First-principles data

RPBE on r²SCAN geometries gives the recoil ejection of SiCl from the surface of dimerized Si(100) (2×1) carrying 3.4 Cl atoms/nm² on former H sites of an adlayer of one H per dimer atom (whole SiCl group kicked along the outward surface normal, 3 Si–Si bonds to the surface, group's Si atom 1.96 Å below the topmost atom, 1.18 nm² cell, 0 K) (remark: the same calculation in r2SCAN missed its lab check on differences between elements' cohesive energies) a neutral SiCl removal energy at frozen geometry of 5.49 eV. rev-vdW-DF2 predicts that MoO2Br* → MoO2* + Br* on the Si-terminated tetragonal MoSi2(112) surface (remark: this method puts whole depositions too far uphill; the surface itself rearranges) has a reaction energy at infinite separation of the adsorbed species of -0.18 eV. scalar-relativistic r²SCAN gives an isolated neutral O–Ne atom pair (lowest state found, E_int/V_nn, with V_nn the nuclear repulsion energy) (remark: not checked against measurements) a ratio of the interatomic potential to the unscreened nuclear Coulomb repulsion at 2.2 Å of 0.000191, a ratio of the interatomic potential to the unscreened nuclear Coulomb repulsion at 2.4 Å of 5.2e-05 and a ratio of the interatomic potential to the unscreened nuclear Coulomb repulsion at 2.6 Å of -2.43e-06. HSE06-D3(BJ)//r²SCAN+rVV10 gives the reaction O-H* + CoCp(CO)2 → O-Co(CO)2* + CpH (CoCp(CO)2 = dicarbonyl(cyclopentadienyl)cobalt) on amorphous Al2O3 film surface with an areal OH density of 7.2/nm² (1.11 nm² supercell) (remark: r2SCAN+rVV10 missed its lab check on barriers; includes a surface proton's move; one patch of a glass that a learned potential made; the slab has a lower form) a ΔE‡ (from the adsorbed state) of 1.64 eV. r²SCAN predicts that an O atom (bonded to 2 In and 1 Ga at 1.82 to 2.08 Å) in amorphous In-Ga-Zn oxide (In:Ga:Zn = 3:1:2) (defect-free, quenched sample 2) (remark: such values missed their lab check; a learned potential made the glass) has a nuclear quadrupole coupling constant C_Q of ¹⁷O of 5.73 MHz and an electric field gradient asymmetry parameter of 0.68. HSE06 predicts that w-Al0.67Sc0.33N with 6.25% O on the anion sublattice and 2.08% compensating vacancies on the cation sublattice (zero stress, single Al31Sc16N45O3 SQS, monodomain state) (remark: not checked against measurements) has a stiffness tensor element c11 of 301 GPa, a stiffness tensor element c12 of 145 GPa, a stiffness tensor element c13 of 124 GPa, a stiffness tensor element c33 of 205 GPa and a stiffness tensor element c44 of 100 GPa. rev-vdW-DF2 predicts that atomic O on the Ru/Si-terminated CsCl-type RuSi(110) surface (O coverage 1.4 atoms/nm², lowest-energy site) has a height of O relative to the top atomic plane of the clean surface of 1.10 Å, a nearest-neighbor O–Si distance of 1.64 Å and an O Bader charge of -1.32 e. r²SCAN+rVV10 predicts that the reaction [C5H14NSi]* + AlMe3 → Me* + [C5H14NSi]AlMe2* (AlMe3 = trimethylaluminium) at a full inhibitor layer of (dimethylamino)trimethylsilane (bound by SiMe3(NMe2) → SiC5H14N* + ½ H2; 1.9 per nm²) on bare Ru(0001) surface (1.57 nm² supercell) (remark: an unconfirmed saddle) has a reacting Al···N separation at the transition state of 1.96 Å, a reacting Al···C separation at the transition state of 3.05 Å and a reacting C···Ru separation at the transition state of 2.21 Å. scalar-relativistic ωB97M-V gives an isolated neutral Na–Mo atom pair (head-on approach along the lowest potential curve found, at the stated c.m. energy) (remark: not checked against measurements) a distance of closest approach r_0 at E = 1000 eV of 0.4889 Å and a distance of closest approach r_0 at E = 3000 eV of 0.3199 Å. HSE06 on r²SCAN geometries predicts that SiGe (F-43m) at 6.25% In occupancy of the Si site (1.5×10²¹ In atoms per cm³) (neutral dopants arranged periodically in an ordered alloy, fixed undoped r2SCAN cell, without spin-orbit interaction) (remark: this method missed its lab check) has a rigid-band m*_opt of the dopant-free host at matched hole concentration of 0.349 m_e and an unscreened plasmon energy of the undoped host at matched hole density in the rigid-band approximation (RBA) of 2.41 eV. r²SCAN+rVV10//rev-vdW-DF2 gives SiHBr3* dissociation to SiBr3* + H* over Si-terminated TiSi(210) (lattice constants b < c < a) (remark: the same calculation in rev-vdW-DF2 missed its lab check; it probably has a faster way to split) an activation energy (E_a) relative to the adsorbed reactant state of 0.01 eV and an E_a,app (from the gas-phase reactant) of -1.72 eV. DD-r²SCAN predicts that Tc on Ga's site in β-Ga2O3 (space group C2/m) (on the Ga site with 6 O neighbours at a mean 2.00 Å, net spin 3 μB at charge +1 and 2 μB at charge 0) (remark: such values missed their lab check) has a reorganisation energy λ for q = +1, starting at the q = 0 equilibrium geometry of 0.90 eV, a Huang–Rhys factor S for relaxation in charge state +1 from the geometry of charge state 0 of 15, an effective vibrational energy ħΩ of the charge +1 state along the +1/0 configuration coordinate of 54 meV, a reorganisation energy λ for q = 0, starting at the q = +1 equilibrium geometry of 0.90 eV, a Huang–Rhys factor S for relaxation in charge state 0 from the geometry of charge state +1 of 15 and an effective vibrational energy ħΩ of the charge 0 state along the +1/0 configuration coordinate of 53 meV.